Na2AgTlF6 (space group R3, no. 146), (11-20)-plane biaxial strain: -3%, cell clamped out of plane by hybrid DFT (HSE06) => theoretical VBM–CBM gap 2.84 eV
C34H20F4O2 (space group P-1, no. 2) by HSE06+D3(BJ) => theoretical VBM–CBM gap 1.73 eV
MgRh2S4 (space group Fd-3m, no. 227), keeping the MnRh2S4 lattice by MS2 => theoretical VBM–CBM gap 1.49 eV
1T-vanadium diselenide by rMGGAC => theoretical VBM–CBM gap 0.00 eV
ordered Cd0.75Hg0.25S (space group Pmm2, no. 25) by r2SCANh => theoretical VBM–CBM gap 1.59 eV
C6H10N2O4 (space group Ibam), at 3 GPa by r2SCANh => theoretical VBM–CBM gap 2.14 eV
tin monosulfide (space group P21/m, no. 11) by rev-vdW-DF2 => theoretical VBM–CBM gap 0.31 eV; vs experimental value: SnS (Pnma): band gap = 1.07 eV
LuIrAl (space group P-62m, no. 189), -2.4% equibiaxial strain in (0001) by HSE12s+SOC => theoretical VBM–CBM gap 0.00 eV
HfGeSeTe3 (space group Cmc21, no. 36), at p = 6 GPa by HSE06+D3(BJ) => theoretical VBM–CBM gap 0.40 eV
Sc6PtS2 (space group P-62m, no. 189) by hybrid DFT (HSE06) => theoretical VBM–CBM gap 0.00 eV
Fe2PtAl3 (space group P4/mmm, no. 123), +1% axial strain in the [100] direction by DFT (r2SCAN) => theoretical VBM–CBM gap 0.00 eV
Mo2Co5NiAl4 (space group I4/mmm, no. 139) by r2SCAN+rVV10 => theoretical VBM–CBM gap 0.00 eV